Simulation summary

formula  space group  system  theory  remark  result
Ti3SiC2 (titanium silicocarbide)  P63/mmc, no. 194  vacancy-assisted Ag migration, substituting for Si, as a complex with a vacant Si site  r²SCAN  not checked against measurements  binding energy of the solute–vacancy pair (positive values mean binding) -0.03 eV
clean (110) facet of NiAl  -  ordered monolayer of the phosphonic acid C4H11O3P (R-PO(OH)2 → RPO3H* + ½ H2, R = butyl)  BEEF-vdW on rev-vdW-DF2 geometries  not checked against measurements; a small difference, which magnifies errors  differential reaction energy per molecule from 3.46 to 4.33 molecules/nm² (negative = favorable) -2.5 eV
rupture of the Si–N bond of Si(CH2SiH3)(OH)2-NHSiH3 (a molecular model of SiCN) in water on attack by HO2⁻ (whose O–O linkage stays intact)  -  3 extra explicit H2O, [etchant] = 1 M, associative pathway  ωB97M-V/SMD//B3LYP-D4  this method missed its lab check  E_el(reactant complex) − E_el(separated reactants) -67.6 kJ mol⁻¹; TS1 electronic energy relative to the free reactants (Si-O bond forms) -38.4 kJ mol⁻¹; electronic energy of the first intermediate (adduct) relative to the separated reactants -56.0 kJ mol⁻¹; electronic energy ΔE of the second TS (transfer of H) measured from the separated reactants -15.8 kJ mol⁻¹; INT2 (adduct) electronic energy relative to infinitely separated reactants -47.9 kJ mol⁻¹; electronic energy at the third saddle point (breaking Si···N bond, transfer of H) with the separated reactants taken as zero -26.0 kJ mol⁻¹
amorphous 1:3:2 indium-gallium-zinc oxide  -  Ga atom (neighbours O at 1.82, 1.83, 1.85 and 1.89 Å; nearest metal In at 3.01 Å; 4.78 Å from the defect) at an O vacancy holding one H (charge 0; as H on metal; the missing O was bonded to 1 In and 2 Ga; nearest metals Ga at 1.8 Å, Ga at 2.0 Å, In at 2.4 Å, Zn at 3.3 Å and In at 3.6 Å)  r²SCAN  not checked against measurements; a learned potential made the glass; this method's Ga and In couplings were 30 to 70% too small in two measured radicals; the isotropic part lacks core polarization; this form is never the stable one in HSE06  ⁶⁹Ga isotropic hyperfine coupling constant 40.6 MHz; smallest-magnitude principal value of the ⁶⁹Ga hyperfine tensor 38.9 MHz; intermediate-magnitude principal component of the gallium-69 hyperfine interaction 40.3 MHz; principal ⁶⁹Ga HFCC (largest in magnitude) 42.6 MHz
Ir(111), with a quarter layer of O in fcc hollows (2×2)  -  band of the bend of CH bonded to two C and Pt (mixed with the C-C stretch of CH bonded to two C and Pt; the 4th highest in wavenumber of 6 such; one mode per cell) at the reacting site after the step Pt(MeCp)Me3 → C9H15Pt* + H* (Pt(MeCp)Me3 dissociates at a C-H bond of the ring's methyl), 1.0 nm² cell  r2SCAN+rVV10  not checked against measurements; the product may have lower forms  I_IR per cell (E ⊥ surface) 0.0 km/mol
(111) surface of TiN with every site of the next N layer taken by NH  -  band of the symmetric Mo-O stretch of O bonded to Mo (one mode per cell) at the reacting site after the step N-H* + MoO2Cl2 → N-MoO2Cl* + HCl, cell area 0.9 nm²  rev-vdW-DF2  such values missed their lab check in r2SCAN+rVV10; an idealized termination; the product may have lower forms  band position (harmonic approximation) 929 1/cm
InGaZnO4 (indium gallium zinc oxide)  P2/m, no. 10  W(In)–Zn(Ga) complex, cation-ordered structure, In site coordinated by 6 O, average distance 2.19 Å, total magnetic moment 1 μB for q = +1 and 2 μB for q = 0, metastable configuration for q = +1  HSE  such barriers missed their lab check, and real ones can be far lower  classical thermal barrier for electron capture from the 1D configuration-coordinate model, starting charge state +1 0.18 eV
gaseous RuI(CO)3  -  name: tricarbonyliodoruthenium  binary-encounter-Bethe (BEB) theory on G0W0 levels//ωB97X-D3(BJ)  not checked against measurements  Maxwellian electron-impact ionization rate coefficient at T_e = 2 eV 1e-15 m³/s; Maxwellian electron-impact ionization rate coefficient at T_e = 3 eV 6.6e-15 m³/s; Maxwellian electron-impact ionization rate coefficient at T_e = 5 eV 3.5e-14 m³/s; Maxwellian electron-impact ionization rate coefficient at T_e = 10 eV 1.5e-13 m³/s
(110)-oriented copper with a clean surface  -  etch step CH3F(g) → CH3 (on 2 Cu) + F (on 2 Cu) (CH3F breaking its C-F bond), 1.08 nm² surface cell  rev-vdW-DF2//r2SCAN+rVV10  not checked against measurements; its electronic state is in doubt  activation energy E_a, referenced to the adsorbed state 1.23 eV; E_TS relative to the separated reactants 1.03 eV; activation energy of the reverse reaction 1.90 eV; effective barrier, defined as the largest rise from any state to a later state 1.23 eV
TMS-functionalized α-cristobalite SiO2(101) with 2.4 O-TMS and 2.4 OH per nm²  -  C atom (in a molecule with no bond to the surface; bonded to 3 H and C; one of 3 alike) of intact adsorbed tBuCOOH, adsorbed at an areal density of 0.61/nm²  HSE06 ΔSCF on r2SCAN+rVV10 geometries  its lab check passed, but had no case like this; one of several forms of this termination; at best metastable, as a reacted form is lower  C 1s core ionization energy (relative to the vacuum level of the surface with no adsorbate, calibrated using one experimental peak) 289.89 eV
AlF3 (aluminum trifluoride)  -  recoiling F atom, α-AlF3 structure, struck atom bonded to 2 Al, 176-atom cell, T = 0 K, recoil about 3° off [11-20] and 39° off the nearest bond vector, passing 0.2 Å from the F atom 4.8 Å ahead  r2SCAN molecular dynamics  not checked against measurements; from the kinematics of one head-on collision with a free atom  threshold Xe ion energy for any lasting displacement damage 48.9 eV; threshold electron energy for any lasting knock-on damage 161 keV
hydroxylated α-Al2O3(1-102), with 4.1 terminal OH and 4.1 bridging OH per nm²  -  ordered monolayer of the aminosilane C12H29NSi (O-H* + R-SiMe2(NMe2) → O-SiMe2R* + HNMe2, R = octyl), 2.74 molecules per nm², 2 per cell  optB88-vdW on rev-vdW-DF2 geometries  this kind of calculation missed its lab check; such changes were mostly too negative  work function change upon coating (vacuum level shift, no band bending) 0.18 eV